* InOBr (Pmmn): DSH calculated lowest direct band-gap energy E_dir 4.509 eV
* In2AlGaSe6 (P1), uniaxially strained by +2.25% along [001]: r²SCAN (remark: doubtful) directionally averaged hole effective mass (harmonic mean) 0.479 mₑ
* AgAuZnSiS4 (I-4), -1% biaxial strain in the (001) plane: HSE06 volume 20.6 Å^3/atom
* Ba2MgBi2 (Cmc2_1), uniaxial ε_[010] = -2.4%, ε_⊥ = 0: PBEsol CBM effective mass 0.10 mₑ